First-principles data

optB88-vdW gives Ba3ZrTi2O9 [Pmm2] (at 3 GPa) an electron effective mass of 0.71 m₀. MACE-MPA-0+D3(BJ) (machine-learned potential) predicts that SrCaAs4O8 [Cm] has a volume of 16.5 Å3/atom. PBEsol gives CoNiV4Se8 [P-1] (external pressure of 5 GPa) an average DOS within approximately ±0.4 eV of the Fermi level of 0.698 states/eV per atom. r2SCAN+rVV10 gives TiMnTe4 [C2/m] (external pressure of 2 GPa) a volume of 25.8 Å3/atom. r²SCAN gives MgZn3Se4 [P-43m] a reciprocal of the direction-averaged inverse hole effective mass of 0.341 m₀, a polycrystalline shear modulus in the Voigt-Reuss-Hill approximation of 26.06 GPa, an E_Hill of 68.43 GPa, an elastic modulus C11 of 82.45 GPa and an elastic modulus C12 of 50.30 GPa. PBE0 predicts that CsFeF6 [R-3m] has a maximum atom-resolved spin moment of 2.509 μB. PBEsol gives InGa3Al2N6 [C222] (ε_biax = -2% in the (001) plane) a volume of 11.5 Å3/atom. PET-OMat-S (machine-learned potential) gives Ni3CuAl4 [Pmmm] a formation energy per atom of -0.55 eV atom⁻¹.